compound, space group, case, method, remark, defect formation enthalpy ΔHf [eV]
Rb2Mg3GeP4, C222, "neutral He interstitial defect (He_i), pure-element reservoirs, 30-atom supercell", DFT-r2SCAN, -, 0.46
Mg2PdAu4Zn, P4/mmm, "neutral Zn-on-Mg antisite defect (Zn_Mg) (next to 8 Au and 4 Zn), pure-element reservoirs, 32-atom supercell", DFT-PBEsol, -, 0.72
Ca2AuCu, P4/mmm, "neutral Ca-site vacancy (V_Ca), pure-element reservoirs, 32-atom supercell", DFT-r2SCAN, -, 1.95
Cd5ZnS5Te, Cm, "neutral S-site vacancy (V_S) (site 5 of 5), pure-element reservoirs, 36-atom supercell", PET-OMat-S (machine-learned potential), -, 2.51
KNaZn3O4, Cm, "neutral Zn vacancy (site 3 of 3), 27-atom cell, from the pure elements", SevenNet-0+D3(BJ) (machine-learned potential), -, 4.31
MgY2Sc, P4mm, "neutral Mg interstitial, 32-atom cell, from the pure elements", DFT-PBEsol, -, 1.77
NbW3S3Se5, Cm, "neutral Se vacancy (site 5 of 5), 24-atom cell, from the pure elements", PET-MAD-S 1.6 (machine-learned potential), doubtful: it includes the strain energy of another functional's geometry, 3.09
Ni2ZnAl2, P-3m1, "neutral Ni-site vacancy (V_Ni), pure-element reservoirs, 30-atom supercell", DFT-PBEsol, -, 1.56
TiTe, P4/nmm, "neutral Ti-site vacancy (V_Ti), 32-atom supercell, Te-rich conditions", DFT (LDA), doubtful: it includes the strain energy of another functional's geometry, -0.29
MnAuO3, P2_1/m, "neutral native Au interstitial (Au_i), pure-element reservoirs, 30-atom supercell", DFT-r2SCAN, not the ground state, 3.66
InAl2Sb3, Pm, "neutral In-on-Al antisite defect (In_Al) (site 1 of 4), pure-element reservoirs, 48-atom supercell", DFT-r2SCAN, -, 0.12
In5Bi2Te, Fmm2, "neutral In vacancy (next to 4 In and 1 Te), 32-atom cell, from the pure elements", SevenNet-0 (machine-learned potential), -, 0.21
Ag2IrF6, P-31m, "neutral O interstitial, 27-atom cell, from the pure elements", DFT-PBEsol, doubtful: the cell isn't fully relaxed, -0.35
Sc4CSb2, I4/mmm, "neutral Sc-site vacancy (V_Sc) (14-fold site), pure-element reservoirs, 35-atom supercell", r2SCAN+D3(BJ)-ATM, -, 1.92
SrIr2B2, Fddd, "neutral Sr-site vacancy (V_Sr), pure-element reservoirs, 30-atom supercell", GAM, doubtful: it includes the strain energy of another functional's geometry, 1.78
Ba3Ge2Te6, I4/mmm, "neutral Te-site vacancy (V_Te) (6-fold site), pure-element reservoirs, 33-atom supercell", DFT-PBEsol, -, 0.55
Si6C, R3m, "neutral Si-site vacancy (V_Si) (site 10 of 12), 42-atom supercell, Si-rich conditions", DFT-PBEsol, -, 2.07
V2Te9, C2/c, "neutral F interstitial defect (F_i), pure-element reservoirs, 44-atom supercell", rVV10, -, -2.55
Ga5AlN6, Pm, "neutral Ga-site vacancy (V_Ga) (site 5 of 5), pure-element reservoirs, 24-atom supercell", DFT-r2SCAN, -, 7.11
Ba3CaMg2, P4/mmm, "neutral Mg vacancy, 24-atom cell, from the pure elements", DFT-HSE06, doubtful: it includes the strain energy of another functional's geometry, 0.63
CaPtPdAl2, P4/nmm, "neutral Al vacancy (5-fold site), 30-atom cell, from the pure elements", SOGGA, doubtful: it includes the strain energy of another functional's geometry, 2.06
MgAu6In, P-6m2, "neutral Au-site vacancy (V_Au) (site 2 of 2), pure-element reservoirs, 24-atom supercell", DFT-PBEsol, -, 0.57
Ca3Pd8Au, Cm, "neutral Pd vacancy (site 1 of 4), 36-atom cell, from the pure elements", DFT-r2SCAN, -, 1.24
BaIrGa2, P6_3/mmc, "neutral Ba-site vacancy (V_Ba), pure-element reservoirs, 32-atom supercell", DFT-HSE06, doubtful: it includes the strain energy of another functional's geometry, 2.39